First-principles data

DD-PBE0 on HSE06 geometries run on β-Ga2O3 [C2/m], (Ge_Ga + N_O) complex, charge +1, spin 1/2, on the Ga site with 4 O at a mean 1.84 Å and the O site with 3 Ga at a mean 1.87 Å, about C1 symmetry, nucleus: N with 1 Ge at 1.83 Å and 2 Ga at 1.91 to 2.01 Å, part of the defect and with the most spin finished: ¹⁴N isotropic hyperfine coupling constant = 34.8 MHz, ¹⁴N anisotropic hyperfine constant b (A∥ = a + 2b) = 41.4 MHz, ¹⁴N nuclear quadrupole coupling constant = 3.80 MHz, atomic spin population (Voronoi partitioning) = 0.872 electrons
PBEsol on HSE06 geometries run on ZrSiO4 [I41/amd], F on O's site next to N on O's site, charge -1, spin 1/2, about Cs symmetry, nucleus: N with 1 Si at 1.63 Å and 2 Zr at 2.06 to 2.15 Å, part of the defect, 4.63 Å from the atom with the most spin (remark: this charge is never the stable one) finished: ¹⁴N isotropic hyperfine coupling constant = -0.02 MHz, ¹⁴N anisotropic hyperfine constant b (A∥ = a + 2b) = 0.03 MHz, ¹⁴N nuclear quadrupole coupling constant = 0.54 MHz, atomic spin population (Voronoi partitioning) = 0.000 electrons
PBEsol on HSE06 geometries run on β-Si3N4 [P63/m], C on Si's site next to Ge on Si's site, charge -1, spin 1/2, about C1 symmetry, nucleus: N with 2 Si at 1.63 Å, 2.45 Å from the atom with the most spin finished: ¹⁴N isotropic hyperfine coupling constant = 16.1 MHz, ¹⁴N anisotropic hyperfine constant b (A∥ = a + 2b) = 1.53 MHz, ¹⁴N nuclear quadrupole coupling constant = 0.72 MHz, atomic spin population (Voronoi partitioning) = 0.038 electrons
r2SCAN on HSE06 geometries run on wurtzite AlN [P63mc], B on Al's site next to interstitial N, charge +2, spin 1/2, about Cs symmetry, nucleus: N with 1 N at 1.41 Å and 3 Al at 1.94 to 2.21 Å, 1.41 Å from the atom with the most spin (remark: in a test radical the isotropic part was over 25% off the all-electron value) finished: ¹⁴N isotropic hyperfine coupling constant = 6.18 MHz, ¹⁴N anisotropic hyperfine constant b (A∥ = a + 2b) = 7.49 MHz
hybrid DFT (HSE06) run on GaN, (Ge_Ga + F_i) complex, charge +1, spin 1/2, about C1 symmetry, nucleus: N with 3 Ga at 1.89 to 1.95 Å and 1 F at 2.15 Å, with the most spin (remark: this charge is never the stable one) finished: ¹⁴N isotropic hyperfine coupling constant = 32.0 MHz, ¹⁴N anisotropic hyperfine constant b (A∥ = a + 2b) = 39.1 MHz, ¹⁴N nuclear quadrupole coupling constant = 4.05 MHz, quadrupole asymmetry parameter = 0.04, atomic spin population (Voronoi partitioning) = 0.808 electrons, atomic s spin population ρs (PAW sphere) = 0.022 electrons
PBEsol on HSE06 geometries run on zinc-blende BN, substitutional vanadium impurity at the boron site, charge -1, spin 3/2, about C3v symmetry, nucleus: N with 3 B at 1.50 Å and 1 V at 1.85 Å, 1.85 Å from the atom with the most spin finished: ¹⁴N isotropic hyperfine coupling constant = -0.73 MHz, ¹⁴N anisotropic hyperfine constant b (A∥ = a + 2b) = 0.58 MHz, ¹⁴N nuclear quadrupole coupling constant = -2.86 MHz, atomic spin population (Voronoi partitioning) = 0.054 electrons
PBEsol on HSE06 geometries run on monoclinic ZrO2 [P2_1/c], (N_O + Sr_Zr) complex, charge +2, spin 1/2, on the O site with 3 Zr at a mean 2.09 Å, about C1 symmetry, nucleus: N with 2 O at 1.34 to 1.36 Å and 2 Zr at 2.41 to 2.63 Å, part of the defect and with the most spin finished: ¹⁴N isotropic hyperfine coupling constant = 23.1 MHz, ¹⁴N anisotropic hyperfine constant b (A∥ = a + 2b) = 34.8 MHz, ¹⁴N nuclear quadrupole coupling constant = 4.84 MHz, atomic spin population (Voronoi partitioning) = 0.573 electrons
r2SCAN on HSE06 geometries run on Si2N2O [Cmc2_1], (B_Si + B_Si) complex, charge -1, spin 1/2, about C1 symmetry, nucleus: N with 1 B at 1.59 Å and 2 Si at 1.71 to 1.73 Å, 2.64 Å from the atom with the most spin (remark: in a test radical the isotropic part was over 25% off the all-electron value) finished: ¹⁴N isotropic hyperfine coupling constant = 6.92 MHz, ¹⁴N anisotropic hyperfine constant b (A∥ = a + 2b) = 2.25 MHz
PBEsol on HSE06 geometries run on θ-Al2O3 [C2/m], (Hf_Al + N_O) complex, charge -1, spin 1/2, on the Al site with 6 O at a mean 1.93 Å and the O site with 4 Al at a mean 1.93 Å, about Cs symmetry, nucleus: N with 3 Al at 1.80 to 1.95 Å and 1 Hf at 2.02 Å, part of the defect, 2.02 Å from the atom with the most spin finished: ¹⁴N isotropic hyperfine coupling constant = 1.89 MHz, ¹⁴N anisotropic hyperfine constant b (A∥ = a + 2b) = 0.25 MHz, ¹⁴N nuclear quadrupole coupling constant = -1.39 MHz, atomic spin population (Voronoi partitioning) = 0.001 electrons
r2SCAN on HSE06 geometries run on hexagonal La2O3, (N_O + N_O) complex, charge -1, spin 1/2, on the O site with 6 La at a mean 2.73 Å and the O site with 4 La at a mean 2.39 Å, about Cs symmetry, nucleus: N with 4 La at 2.34 to 2.39 Å, part of the defect, 3.12 Å from the atom with the most spin (remark: this charge is never the stable one; in a test radical the isotropic part was over 25% off the all-electron value) finished: ¹⁴N isotropic hyperfine coupling constant = 4.80 MHz, ¹⁴N anisotropic hyperfine constant b (A∥ = a + 2b) = 3.49 MHz
hybrid DFT (HSE06) run on m-HfO2, (Ta_Hf + N_i) complex, charge +1, spin 1/2, about C1 symmetry, nucleus: N with 1 O at 1.34 Å, 1 Ta at 2.10 Å and 2 Hf at 2.20 to 2.44 Å, part of the defect and with the most spin (remark: this charge is never the stable one) finished: ¹⁴N isotropic hyperfine coupling constant = 17.4 MHz, ¹⁴N anisotropic hyperfine constant b (A∥ = a + 2b) = 29.2 MHz, ¹⁴N nuclear quadrupole coupling constant = -4.78 MHz, quadrupole asymmetry parameter = 0.87, atomic spin population (Voronoi partitioning) = 0.543 electrons, atomic s spin population ρs (PAW sphere) = 0.013 electrons